{"formula": "Ga4InAlTe3S3", "sg": "Cm, No. 8", "xc": "rev-vdW-DF2", "remark": "doubtful", "harmonic average of the effective mass of holes over crystal directions [m0]": 0.330}
{"formula": "Ca6O5F", "sg": "C2/m", "case": "(010) surface, 10.1 Å film", "xc": "PBEsol", "surface energy [J/m^2]": 1.3}
{"formula": "NbRh", "sg": "P4/mmm", "case": "(101) surface, 11.4 Å film", "xc": "HSE12s+SOC", "remark": "doubtful: the cells may differ in a second way, such as a distortion that only some of them made, so their differences needn't come from the stated change", "average DOS within approximately ±0.2 eV of the Fermi level [states/eV per atom]": 0.554}
{"formula": "Sc3Te", "sg": "Cmcm", "xc": "LAK", "average DOS within approximately ±0.4 eV of the Fermi level [states/eV per atom]": 0.957}
{"formula": "SrGeV2O8", "sg": "C2/m", "xc": "PET-OMAD-S (machine-learned potential)", "volume per atom [A^3/atom]": 14}
{"formula": "2H-CuAlO2", "sg": "P63/mmc", "case": "Ag substituting for Cu, 1 in 8", "xc": "MACE-MPA-0 (machine-learned potential)", "ΔE_sub [eV]": 0.7}
{"formula": "AlIn3AsSb3", "sg": "Cm, No. 8", "xc": "PBEsol", "lattice parameter a [Å]": 7.739, "lattice parameter b [Å]": 4.479, "unit-cell parameter c [Å]": 14.84, "calculated density [g cm⁻³]": 5.321, "⟨d_NN⟩ [Å]": 2.695, "mean separation ⟨d⟩ between aluminum and its 4 closest neighbors [Å]": 2.699}
{"formula": "ordered In0.875Ga0.125Se", "case": "neutral In vacancy (site 1 of 3) in a sheet, 32-atom simulation cell", "xc": "PBEsol", "remark": "doubtful", "net spin magnetisation per cell [μ_B]": 0.333, "largest on-site spin moment [μ_B]": 0.042}
{"formula": "Zn3Pd4Mn", "sg": "Pmmm, No. 47", "xc": "r2SCAN+rVV10", "net magnetization [μB per atom]": 0.6}
{"formula": "ScPbIO6", "sg": "P312", "case": "neutral Cu interstitial, 27-atom cell", "xc": "r2SCAN", "max. displacement of host atoms [Å]": 0.540}
{"formula": "Al2Ag2PtRhTi2", "sg": "P-4m2, No. 115", "xc": "HSE06", "volume per atom [A^3/atom]": 15}
{"formula": "NiBaO3", "sg": "P63mc, No. 186", "case": "Be substituting for Ni, 1/6 substitution", "xc": "PBEsol", "lattice parameter a [Å]": 5.602, "unit-cell parameter c [Å]": 4.711, "relative variation of the volume per atom [%]": -1.336}
{"formula": "PtCu4Ca2Ge3", "sg": "C222, No. 21", "case": "As substituting for Ge (4-fold site), 1/9 substitution", "xc": "r2SCAN", "ΔE_sub [eV]": -0.2}
{"formula": "(100)-oriented MoTa2 surface", "sg": "C2/m, No. 12", "case": "12.0 Å thick layer", "xc": "HSEsol", "remark": "doubtful: it includes the strain energy of another functional's geometry", "surface energy [J/m^2]": 3.5}
{"formula": "Zr2Y2O7", "sg": "C2/m, No. 12", "case": "F substituting for O (4-fold site), 1/21 substitution", "xc": "PBEsol", "calculated widest gap in the density of states around E_F [eV]": 3.590, "calculated E_gap (HOMO-LUMO) [eV]": 0.174}
{"formula": "SnAg4Au", "sg": "Amm2, No. 38", "xc": "PBEsol", "ΔH_f [eV atom⁻¹]": 0.0}
{"formula": "Ru2WTa3", "sg": "P4/mmm, No. 123", "case": "neutral antisite Ru on the Ta sublattice (14-fold site), 24-atom supercell, elemental reference states", "xc": "HSE06", "remark": "doubtful: it includes the strain energy of another functional's geometry", "E_form [eV]": 1.3}
{"formula": "MnLaNP", "sg": "P4/nmm, No. 129", "xc": "PBEsol", "lattice parameter a [Å]": 3.766, "unit-cell parameter c [Å]": 8.178}
{"formula": "(010)-oriented Ba3Ge4 surface", "sg": "Immm, No. 71", "case": "10.0 Å thick layer", "xc": "HSE06", "remark": "doubtful: it includes the strain energy of another functional's geometry", "surface energy [J/m^2]": 0.7}
{"formula": "Rh2Ir", "sg": "I41/amd, No. 141", "xc": "TM", "average DOS within approximately ±0.4 eV of the Fermi level [states/eV per atom]": 1.232}
{"formula": "B5P2As2Sb", "sg": "R3m, No. 160", "case": "neutral H interstitial, 30-atom simulation cell", "xc": "r2SCAN", "calculated E_gap (HOMO-LUMO) [eV]": 0.000}
{"formula": "AlGa2In5N8", "sg": "P3m1, No. 156", "case": "neutral N vacancy (site 7 of 8), 48-atom simulation cell", "xc": "r2SCAN", "average nearest-neighbor outward relaxation at the defect site [Å]": -0.100, "max. displacement of host atoms [Å]": 0.137}
{"formula": "RuPb2", "sg": "I4/mcm", "xc": "SevenNet-l3i5 (machine-learned potential)", "Voigt–Reuss–Hill shear modulus [GPa]": 16.48, "modulus of elasticity (Hill average) [GPa]": 46.38, "C11 [GPa]": 99.78, "C12 [GPa]": 89.06, "C13 [GPa]": 58.84, "C33 [GPa]": 139.7}
{"formula": "Sc6ZrSe8", "sg": "I4/mmm", "case": "S substituting for Se (6-fold site), 1 in 16", "xc": "PBEsol", "ΔE_sub [eV]": -0.8}